trigonal TaSn<sub>3</sub>S<sub>2</sub>Se<sub>6</sub> (space group P3m1, No. 156) by HSE06+D3(BJ) => density of states within about 0.4 eV of the Fermi energy 0.151 states/eV per atom
monoclinic ordered Zr<sub>0.75</sub>Hf<sub>0.25</sub>Se<sub>0.5</sub>Te<sub>1.5</sub> (space group P2/m, No. 10) by v2-sregTM => density of states within about 0.4 eV of the Fermi energy 0.247 states/eV per atom
tetragonal Zr<sub>2</sub>Ni<sub>2</sub>GeSb (space group I-42d, No. 122) by DFT-PBEsol => density of states within about 0.4 eV of the Fermi energy 0.394 states/eV per atom
Magnéli phase W<sub>18</sub>O<sub>49</sub> by r2SCAN+SOC => density of states within about 0.4 eV of the Fermi energy 0.185 states/eV per atom
orthorhombic ordered NbMo<sub>0.5</sub>W<sub>0.5</sub>PtAl<sub>5</sub> (space group Fmm2, No. 42), under an applied pressure of 10 GPa by DFT-r2SCAN => density of states within about 0.4 eV of the Fermi energy 0.395 states/eV per atom
orthorhombic Mn<sub>2</sub>IrO<sub>4</sub> (space group Cmmm, No. 65) by DFT-HSE06 => density of states within about 0.4 eV of the Fermi energy 0.194 states/eV per atom, spin polarisation in the vicinity of the Fermi level 95.97 %, largest atomic spin magnetic moment 4.167 μ_B
orthorhombic Mn<sub>5</sub>Fe<sub>6</sub>Si (space group Immm, No. 71) by DFT-PBEsol => density of states within about 0.4 eV of the Fermi energy 1.399 states/eV per atom, spin polarisation in the vicinity of the Fermi level 63.43 %, largest atomic spin magnetic moment 1.805 μ_B
orthorhombic Cu<sub>3</sub>AsS<sub>3</sub>Se (space group Ama2, No. 40) by r2SCAN-L => density of states within about 0.4 eV of the Fermi energy 0.271 states/eV per atom
monoclinic ordered Hf<sub>2.5</sub>Ti<sub>0.5</sub>CN<sub>2</sub> (space group C2/m, No. 12) by BLYP => density of states within about 0.4 eV of the Fermi energy 0.290 states/eV per atom
monoclinic TiSn<sub>3</sub>S<sub>4</sub>Se<sub>4</sub> (space group Pm, No. 6), +3% strain applied along the [010] axis by optB88-vdW => density of states within about 0.4 eV of the Fermi energy 0.292 states/eV per atom
rhombohedral PdPt<sub>3</sub>Se<sub>8</sub> (space group R-3, No. 148), +0.8% (0001) biaxial strain by v2-sregTM => density of states within about 0.4 eV of the Fermi energy 0.638 states/eV per atom
CrAu6In (space group P4/mmm), no spin by rSCAN => density of states within about 0.4 eV of the Fermi energy 0.870 states/eV per atom
orthorhombic VW<sub>3</sub>Se<sub>8</sub> (space group Pmm2, No. 25) by DFT (LDA) => density of states within about 0.4 eV of the Fermi energy 0.320 states/eV per atom
tetragonal CoAuAgIn (space group I-4m2, No. 119), under an applied pressure of 6 GPa by WC => density of states within about 0.4 eV of the Fermi energy 0.750 states/eV per atom, largest atomic spin magnetic moment 1.115 μ_B
TiRu6Si5 (space group Cmmm) by DFT-HSE06 => density of states within about 0.4 eV of the Fermi energy 0.091 states/eV per atom
hexagonal MgNi<sub>6</sub>As<sub>4</sub> (space group P-6m2, No. 187) by BEEF-vdW => density of states within about 0.4 eV of the Fermi energy 0.607 states/eV per atom